ScBN$_{2}$ in C2/m, no. 12, biaxially strained by +2.4% in the (001) plane by DFT (PBE) → largest N–ligand distance in the first coordination shell 1.594 Å, (001) out-of-plane strain -2.386 %
Pb$_{2}$ZrGeN$_{4}$ in Cm, no. 8, biaxially strained by -3% in the (100) plane by DFT (PBEsol) → largest N–ligand distance in the first coordination shell 2.307 Å, (100) out-of-plane strain 2.942 %
Sc$_{2}$InAl$_{2}$N$_{5}$ in Immm, no. 71, under 6 GPa by DFT (PBEsol) → largest N–ligand distance in the first coordination shell 2.253 Å, ΔV/V$_{0}$ -2.589 %
Sb$_{3}$N$_{5}$ in Cmcm, no. 63, -1.2% [001] uniaxial strain by DFT (PBEsol) → largest N–ligand distance in the first coordination shell 2.270 Å, average lateral strain 0.317 %
V$_{6}$CN$_{5}$ in P2/m, no. 10, biaxially strained by +1% in the (001) plane by DFT (r2SCAN) → largest N–ligand distance in the first coordination shell 2.128 Å, (001) out-of-plane strain -0.776 %
Hf$_{3}$Zr$_{2}$N$_{5}$ in C2/m, no. 12, -3% [100] uniaxial strain by DFT (r2SCAN) → largest N–ligand distance in the first coordination shell 2.349 Å, average lateral strain 0.895 %
Sc$_{5}$Al$_{2}$N$_{7}$ in C2/m, no. 12, biaxially strained by -1.5% in the (001) plane by DFT (PBEsol) → largest N–ligand distance in the first coordination shell 2.254 Å, (001) out-of-plane strain 0.906 %
Sn$_{2}$GeSi$_{3}$N$_{8}$ in C2, no. 5, biaxially strained by -0.8% in the (001) plane by DFT (PBE) → largest N–ligand distance in the first coordination shell 2.035 Å, (001) out-of-plane strain 0.501 %
Sc3Al2InN6 in C2/m, +3% biaxial strain in the (001) plane by DFT (PBEsol) → largest N–ligand distance in the first coordination shell 2.418 Å, (001) out-of-plane strain -1.626 %
Zn$_{2}$GeSiN$_{4}$ in Pc, no. 7, -1% [001] uniaxial strain by DFT (PBE) → largest N–ligand distance in the first coordination shell 2.076 Å, average lateral strain 0.271 %
Ti2N2O in Cmc21, -1% uniaxial strain along [001] by DFT (PBE) → largest N–ligand distance in the first coordination shell 1.927 Å, average lateral strain 0.321 %
HfWN2 in P-6m2, at 2 GPa by DFT (r2SCAN) (remark: doubtful) → largest N–ligand distance in the first coordination shell 2.580 Å
Nb$_{7}$MoN$_{8}$ in Pmm2, no. 25, biaxially strained by +0.8% in the (010) plane by DFT (PBE) → largest N–ligand distance in the first coordination shell 2.237 Å, (010) out-of-plane strain -0.459 %
HfMoN$_{2}$ in Pnnm, no. 58, +0.5% [010] uniaxial strain by DFT (PBEsol) → largest N–ligand distance in the first coordination shell 2.231 Å, average lateral strain -0.130 %
HfZr$_{3}$TiN$_{5}$ in Cm, no. 8, -1.2% [001] uniaxial strain by DFT (PBEsol) → largest N–ligand distance in the first coordination shell 2.324 Å, average lateral strain 0.365 %
CrTiCN in Cm, no. 8, biaxially strained by +1.5% in the (001) plane by DFT (PBEsol) → largest N–ligand distance in the first coordination shell 2.114 Å, (001) out-of-plane strain -0.859 %
Ge3Si3N8 in Cc, +1% biaxial strain in the (100) plane by DFT (PBE) → largest N–ligand distance in the first coordination shell 1.892 Å, (100) out-of-plane strain -0.651 %
NbVN$_{2}$ in Pmm2, no. 25, biaxially strained by +0.75% in the (001) plane by DFT (PBEsol) → largest N–ligand distance in the first coordination shell 2.175 Å, (001) out-of-plane strain -0.410 %
Hf$_{2}$Zr$_{3}$TiN$_{6}$ in Cm, no. 8, biaxially strained by +0.5% in the (001) plane by DFT (PBEsol) → largest N–ligand distance in the first coordination shell 2.314 Å, (001) out-of-plane strain -0.307 %
GeSi2N4 in Cc, -3% uniaxial strain along [001] by DFT (PBEsol) → largest N–ligand distance in the first coordination shell 1.848 Å, average lateral strain 0.581 %
Sc3Al2N5 in C2/m, +3% biaxial strain in the (100) plane by DFT (r2SCAN) → largest N–ligand distance in the first coordination shell 2.324 Å, (100) out-of-plane strain -1.262 %
HfZrN in Cmmm, no. 65, biaxially strained by -0.8% in the (100) plane by DFT (PBEsol) → largest N–ligand distance in the first coordination shell 2.234 Å, (100) out-of-plane strain 0.451 %
AlGaNSb in Pc, no. 7, +0.5% [001] uniaxial strain by DFT (PBE) → largest N–ligand distance in the first coordination shell 2.175 Å, average lateral strain -0.095 %
Ga$_{2}$Al$_{3}$NP$_{4}$ in Cm, no. 8, biaxially strained by -1.5% in the (100) plane by DFT (PBEsol) → largest N–ligand distance in the first coordination shell 2.036 Å, (100) out-of-plane strain 1.089 %